Simulation summary

crystal & symmetry & case & method & remark & result \\
\hline
HfNiGe & F-43m & (110) surface, no spin & r²SCAN+rVV10 & - & surface energy 2.64 J/m² \\
Be2Fe2GeSiO8 & R3 & - & r²SCAN+U & the magnetic order is undecided & largest atomic moment 3.34 μB; magnetisation 0.00 T; lead of parallel spins over the best other order -3 meV per magnetic atom \\
AgNbO$_{3}$ & R3c & - & r²SCAN with the gap of HSE06, with independent particles & - & film's extinction coefficient k at 193 nm 1.14; film's refractive index n at 193 nm 2.36 \\
Bi$_{2}$O$_{3}$F & Pn-3m & - & r²SCAN+rVV10, from the Fermi surface & - & mean plasma frequency 1.88 eV \\
CuNiSe2 & P-3m1 & - & r²SCAN & - & formation energy -0.22 eV per atom \\
CaMg$_{2}$P$_{2}$ & P-3m1 & - & r²SCAN & - & calculated Kane energy of the transition across the least direct gap 0.00 eV \\
BaRu2Sb2 & I4/mmm & double counting: fixed, bands: r2scan, kelvin: 600 & r²SCAN+DMFT at 600 K with a fixed double counting & - & resistivity's change with a tenth of the assumed scattering rate 89 % \\
SrSn$_{2}$O$_{5}$ & Cmcm & (021) slab & r²SCAN & - & surface energy 1.06 J/m² \\
LaIr$_{3}$SiB & P-6m2 & (11-21) slab & r²SCAN & - & work function 4.11 eV \\
Sc$_{3}$Os$_{3}$Ge$_{2}$B & P-62m & - & r²SCAN & - & bulk modulus 187 GPa \\
Ti$_{4}$WN$_{5}$ & I4/m & - & r²SCAN, harmonic & - & lowest optical phonon at Γ (negative if imaginary) by r2SCAN -32 cm⁻¹; highest phonon at Γ without the LO shift by r2SCAN 602 cm⁻¹; lowest phonon among the waves that double the cell (negative if imaginary) by r2SCAN 67 cm⁻¹; most imaginary phonon (negative, or 0 if there is none) by r2SCAN -32 cm⁻¹; top of the phonon spectrum by r2SCAN 631 cm⁻¹ \\
MgNi$_{3}$O$_{4}$ & Pm-3m & (100) slab & r²SCAN+U & - & surface energy 1.14 J/m² \\
LaCuO$_{2}$ & P6$_{3}$/mmc & - & r²SCAN+U & - & shear modulus 27 GPa; Young's modulus 74 GPa \\
BaSr$_{2}$CaSnSeS$_{4}$ & P1 & - & r²SCAN+rVV10 & - & shear modulus 27 GPa; Young's modulus 68 GPa \\
Mg$_{6}$GeSb & P4/nmm & (103) slab & r²SCAN+rVV10 & - & surface energy 0.72 J/m² \\
Cu$_{2}$CoO$_{2}$(BO$_{3}$) ludwigite & - & - & r²SCAN+U & - & formation energy -1.43 eV per atom \\
SiPN$_{3}$ & Pna2$_{1}$ & - & r²SCAN & - & density 2.99 g/cm³; energy above competing phases 13 meV/atom; cohesive energy 5.28 eV/atom \\
Sr3As4 & Fdd2 & - & HSE06 & - & calculated band gap 1.19 eV \\
CuGe$_{2}$P$_{3}$ & Cc & temperature: 600, bands: hse06, carriers: electrons, doping: 19 & AMSET without the carriers' screening of phonons (r²SCAN's bands fitted to HSE06's, with spin-orbit coupling) & - & share of polar phonons in the pure crystal's scattering of electrons at 600 K 73 %; rate at which polar phonons scatter electrons in the pure crystal at 600 K 7.4 per ps; Seebeck coefficient with 10¹⁹ electrons per cm³ at 600 K by AMSET -255 μV/K \\
NaLiBaGaAlO$_{2}$N$_{2}$ & P2/m & temperature: 300 & HSE06 & - & lattice thermal conductivity in its best direction at 300 K by the Boltzmann equation in HSE06 10.58 W/(m K); mean lattice thermal conductivity with one isotope of each element at 300 K by the Boltzmann equation in HSE06 6.21 W/(m K); share of the heat-carrying phonons' scattering that is by four-phonon collisions at 300 K by the Boltzmann equation in HSE06 6.0 %; free path beyond which half of the heat is carried at 300 K by the Boltzmann equation in HSE06 32.7 nm; lattice thermal conductivity along a at 300 K by the Boltzmann equation in HSE06 3.99 W/(m K); lattice thermal conductivity along b at 300 K by the Boltzmann equation in HSE06 10.58 W/(m K) \\
GeSiSe$_{3}$ & C2/m & - & r²SCAN's bands fitted to HSE06's (with spin-orbit coupling) & - & band gap of the bands used, in HSE06 with spin-orbit coupling 1.55 eV \\
YMnCo4 & F-43m & - & r²SCAN & - & volume 13.9 Å³ per atom \\
santarosaite (B$_2$CuO$_4$) & - & - & r²SCAN+U & the magnetic order is undecided & largest atomic moment 0.73 μB; magnetisation 0.13 T; lead of parallel spins over the best other order -3 meV per magnetic atom \\
RbNaSn$_{2}$Sb$_{2}$ & P3m1 & temperature: 600, bands: hse06, carriers: electrons, doping: 19 & r²SCAN's bands fitted to HSE06's (with spin-orbit coupling) & - & band gap of the bands used, in HSE06 with spin-orbit coupling 0.35 eV \\